Simulation summary

Ti diffusion along the Σ19 (331)[1-10] symmetric tilt grain boundary in fcc Al was studied in RPBE (remark: the same calculation in r2SCAN missed its lab check), where its energy of the substitutional Ti above the most stable state of Ti there equals 0.00 eV, its energy of the pair of substitutional Ti and a vacancy on Al sites above the most stable state of Ti there equals 0.45 eV and its energy of the Ti interstitial or interstitialcy above the most stable state of Ti there equals 0.34 eV.
A titanium-on-aluminum substitution paired with a germanium-on-aluminum substitution (Ti_Al–Ge_Al) in wurtzite AlN [P63mc] (Q = -1, S = 1/2, point group ~Cs) was studied in PBEsol on HSE06 geometries, where its net spin on all the Al atoms equals 0.09 electrons, its net spin on all the Ge atoms equals 0.06 electrons, its net spin on all the N atoms equals 0.13 electrons and its net spin on all the Ti atoms equals 0.73 electrons.
A zinc-on-indium substitution paired with a nitrogen-on-oxygen substitution (Zn_In–N_O) in c-In2O3 (energetically preferred configuration in each charge state) was studied in DFT (r2SCAN) (remark: the supercell may bias an open shell's anisotropy; not checked against measurements), where its slope of the formation energy with tensile biaxial strain in the (001) plane (charge +3, Fermi level at the valence band top, minimum over orientations) equals -158 meV/%, its slope of the formation energy with tensile biaxial strain in the (001) plane (charge +3, Fermi level at the valence band top, maximum over orientations) equals -37 meV/%, its slope of the formation energy with tensile strain under uniaxial stress along [110] (charge +3, Fermi level at the valence band top, minimum over orientations) equals -72 meV/% and its slope of the formation energy with tensile strain under uniaxial stress along [110] (charge +3, Fermi level at the valence band top, maximum over orientations) equals 12 meV/%.
The etch step (*O)Si(OH)3 + H2O(g) + H2O(g) → *OH + H2O(g) + Si(OH)4(g) (H2O breaking the last Si-O back bond, with a second H2O as the proton's relay; once the site has reacted with 2 H2O) on amorphous Si2N2O with 1.7 NH2, 3.4 OH and 3.4 NH per nm² (at the Si that starts bonded to O at 1.62, O at 1.62, O at 1.63 and O at 1.63 Å, whose 1.62 Å bond breaks, 1.18 nm² cell) was studied in r2SCAN+rVV10 (remark: one patch of a glass that a learned potential made; one site of one small amorphous model; the surface is metastable, as it has a lower form), where its theoretical gap of the thin slab with its surface states (before the step) equals 4.48 eV and its theoretical gap of the thin slab with its surface states (at the transition state) equals 4.40 eV.
an MFM capacitor at 0 V (ferroelectric: tetragonal P4mm PbZr0.5Ti0.5O3 (001), both electrodes: Au (001)) (17 cation planes thick, ending in PbO, ordered alloy, fcc Au strained to fit the film, abrupt single-domain model, at the interface that the polarization points away from) was studied in r2SCAN+rVV10 (remark: not checked against measurements), where its areal density of contacts from the film's O to the electrode's Au equals 6.3 per nm², its shortest length of contacts from the film's O to the electrode's Au equals 2.07 Å, its mean length of contacts from the film's O to the electrode's Au equals 2.11 Å, its areal density of contacts from the film's Pb to the electrode's Au equals 6.3 per nm², its shortest length of contacts from the film's Pb to the electrode's Au equals 2.82 Å and its mean length of contacts from the film's Pb to the electrode's Au equals 2.82 Å.
the Mo(NH2)2F4 + NH3 → Mo(NH2)3F3 + HF protolysis transition state in the gas phase (singlet-state reaction) was studied in ωB97X-D3(BJ), where its H-F distance (forming bond) equals 1.05 Å and its H-F Mayer bond order (forming bond) equals 0.66.
the reaction SiH2I2* → SiHI2* + H* on Ni/Si-terminated NiSi(111) precovered with 1.3 iPr-amd per nm² (1.54 nm² cell, iPr-amd: N,N'-diisopropylacetamidinate) was studied in RPBE//rev-vdW-DF2 (remark: an adsorbed state may be short-lived; the reactant is unbound in this method, so this means little), where its activation barrier from the adsorbed reactant equals 1.01 eV.
Within r2SCAN+rVV10 on rev-vdW-DF2 geometries, an ordered monolayer of the phosphonic acid C11H26NO3P (R-PO(OH)2 → RPO3H* + ½ H2, R = 11-aminoundecyl) on clean Ni(111) single-crystal surface (3.21 molecules per square nanometre, with 1 in the computational cell) (remark: not checked against measurements; uncertain by about 0.2 μB) is found to have a change in the ferromagnetic slab's spin moment on coating of 0.1 μB per molecule.
Within HISS, an O vacancy near the interface of SiO2 deposited on the polar faces of Al0.25Ga0.75N (depth 2.7 Å in a-SiO2 from interface 2 with the N face (000-1) of Al0.25Ga0.75N, site with 2 Si neighbours) (remark: one site in one model; a metastable level in HSE06; not converged with the cell's size; the same calculation in HSE06 missed its lab check) is found to have a transition level above valence band of Al0.25Ga0.75N (+1/0) of 3.09 eV.
a lone boron adatom on a hexagonal BN monolayer was studied in transition-state theory on rev-vdW-DF2 with r2SCAN+rVV10's prefactor (remark: the same calculation in r2SCAN+rVV10 missed its lab check on barriers), where its rate per path of hopping in the easiest direction (25 °C) equals 1.9e+09 s⁻¹, its rate per path of hopping in the easiest direction (100 °C) equals 1.1e+10 s⁻¹, its rate per path of hopping in the easiest direction (250 °C) equals 8.9e+10 s⁻¹ and its rate per path of hopping in the easiest direction (400 °C) equals 2.8e+11 s⁻¹.
Within HSE06 (relaxed in HSE06), H_i defect in amorphous In-Si-Zn oxide, cation ratio In:Si:Zn = 3:1:2 (remark: a learned potential made the glass; not checked against measurements; the RPA puts such levels lower in energy) is found to have a standard deviation over samples of the transition level (+1/-1, between each charge's most stable site, counting only the hydride at -1) of 0.15 eV.
Within optB88-vdW//rev-vdW-DF2, Hf(N(CH3)2)3(NH) adsorbed on Hf/N-terminated HfN(100) (remark: the same calculation in rev-vdW-DF2 missed its lab check) is found to have a formation energy (against Hf(s), CH4(g), NH3(g) and H2(g)) of -0.91 eV.
Within LAK on r2SCAN geometries, AlP (F-43m) with Se on 1.56% of the P sites (3.8×10²⁰ cm⁻³) (periodic array of neutral dopants, at the undoped r2SCAN lattice, no spin-orbit coupling) (remark: the same calculation in HSE06 missed its lab check) is found to have a theoretical change in the band gap (undoped host with as many electrons in jellium) of -0.001 eV, an optical effective mass (undoped host with as many electrons in jellium) of 0.419 m_e and a unscreened plasma energy (undoped host with as many electrons in jellium) of 1.12 eV.
Interstitial Ru in α-Al2O3 [R-3c] (charge +1, spin 1/2, about Ci symmetry, nucleus: O with 4 Al at 1.89 to 2.13 Å and 1 Ru at 2.08 Å, 2.08 Å from the atom with the most spin, mean of 4 alike) was studied in r2SCAN on HSE06 geometries, where its net spin on the atom (in its Voronoi cell) equals 0.003 electrons.
Within DFT (PBEsol), the band of the Ru-C stretch of CH bonded to two C and Ru (one mode per cell) at the reacting site after the step RuCp2 → C10H9Ru* + H* (RuCp2 dissociates at a C-H bond of a ring) on (2×2)-O/Ir(111), 0.25 ML in fcc hollow sites (slab model with a cell area of 1.0 nm²) (remark: the product may have lower forms) is found to have a mean length of the stretching bonds of 2.158 Å.
Within optB88-vdW//rev-vdW-DF2, the reaction RhCl(CO)2* → Rh(CO)2* + Cl* on Al/Rh-terminated RhAl(110) precovered with 3.0 CH3CH(CH2)CH3 per nm² (1.01 nm² cell) (remark: the same calculation in rev-vdW-DF2 missed its lab check on clean surfaces' barriers; the clean surface's value is doubtful) is found to have an energy of the transition state less that on the clean surface, both relative to the gas of 0.02 eV.
The reaction GaCl3(g) + H* → GaCl2* + HCl(g) (exchange with a surface group; the molecule's Cl atom bonds to the surface group's H atom, and the rest of the molecule stays on the surface) at a surface P atom on H-passivated InP(001) with a 2×2 reconstruction (one hydrogen bonded to each dimer, in-plane cell area 1.39 nm²) was studied in r2SCAN+rVV10 (remark: not checked against measurements; the saddle may be that of another motion), where its activation barrier (from the adsorbed state) equals 1.93 eV, its transition-state energy (relative to the separated reactants) equals 0.04 eV, its reverse barrier (from the adsorbed products) equals 0.12 eV and its overall barrier (largest rise from any state to a later one, desorption included) equals 2.20 eV.
Within G0W0@ωB97X-D3(BJ)//ωB97X-D3(BJ), gaseous Zn(tBu)2 (name: bis(tert-butyl)zinc) (remark: not checked against measurements) is found to have a binding energy of occupied level 2 (counted from the highest, with levels of like energy grouped) of 9.9 eV, a binding energy of occupied level 3 (counted from the highest, with levels of like energy grouped) of 11.5 eV, a binding energy of occupied level 4 (counted from the highest, with levels of like energy grouped) of 11.6 eV, a binding energy of occupied level 5 (counted from the highest, with levels of like energy grouped) of 13.0 eV, a binding energy of occupied level 6 (counted from the highest, with levels of like energy grouped) of 13.4 eV and a binding energy of occupied level 7 (counted from the highest, with levels of like energy grouped) of 13.5 eV.
Within r2SCAN+rVV10, the reaction Si-O + CH3OH → Si-OCH3 + H-O of one molecule with one Si-O bond in amorphous SiO2 with one OH group per six Si atoms (Si36O75H6 model) (before gas exposure, at one 1.63 Å bond chosen for a low TS, where the attacked Si is 4-fold coordinated by O and the leaving O is 2-fold coordinated by Si with a bond angle of 136°) (remark: the glass is a bond-switching model) is found to have a Bader charge of the attacked Si of 3.26 e and a Bader charge of the leaving O of -1.62 e.
Within LAK on r2SCAN geometries, F-43m ZnTe with [Ga_Zn] = 1.1×10²¹ cm⁻³ (6.25% of Zn sites) (periodic dopant array, charge state q = 0, cell fixed to the undoped r2SCAN+rVV10 lattice, no SOC) (remark: not checked against measurements; its carriers are neither clearly free nor bound) is found to have a mean energy of the minority-spin Ga s level in the conduction band (above the valence band edge) of 2.22 eV, a bottom of the minority-spin Ga s level in the conduction band (above the valence band edge) of 1.92 eV, a top of the minority-spin Ga s level in the conduction band (above the valence band edge) of 2.32 eV, a filling of the minority-spin Ga s level in the conduction band of 0.0 % and a share on Ga of the minority-spin Ga s level in the conduction band of 31 %.
The reaction Ga* + 3 F* + 3 HCOOH(g) → Ga vacancy + Ga(HCOO)3(g) + 3 HF(g) at a top Ga atom (originally bonded to 5 F) on non-crystalline GaF3 (in-plane supercell area: 1.39 nm2) was studied in HSE06-D3(BJ)//r2SCAN+rVV10 (remark: r2SCAN+rVV10 missed its lab check on which materials etch; one site of one small amorphous model), where its overall reaction energy per atom removed equals 2.19 eV.
interstitial oxygen near the SiO2/Si(111) heterointerface (on the amorphous SiO2 side of interface 1 at 2.9 Å, 1 O + 1 Si neighbours in the 0 state and 2 Si in the -2 state) was studied in hybrid DFT (HSE06) (remark: one site in one model; shallow levels aren't counted; includes a wider rearrangement of the stack), where its stable charge with the Fermi level at the VBM of Si equals 0.00 e and its stable charge with the Fermi level at the CBM of Si equals -2 e.
Within r2SCAN+rVV10, a rock-salt MgO supercell with 2 of its 16 Mg atoms replaced by Zn (one quasi-random cell, stress-free, space group Fmmm, pseudocubic axes a ≤ b ≤ c) (remark: this method missed its lab check) is found to have a soft-mode frequency along a of 390 cm-1, a soft-mode frequency along b of 387 cm-1, a soft-mode frequency along c of 387 cm-1, a soft-mode share of the ionic permittivity along a of 0.14, a soft-mode share of the ionic permittivity along b of 0.10 and a soft-mode share of the ionic permittivity along c of 0.10.
Within binary-encounter-Bethe (BEB) theory on Hartree-Fock orbitals with an ωB97M-V threshold, gaseous MoCl5(SMe2) (name: pentachloro(dimethyl sulfide)molybdenum) (remark: not checked against measurements; its ionization threshold is unsure) is found to have a total electron-impact ionization cross section at 10 eV of 0.0781 Å², a total electron-impact ionization cross section at 12 eV of 0.401 Å² and a total electron-impact ionization cross section at 15 eV of 3.05 Å².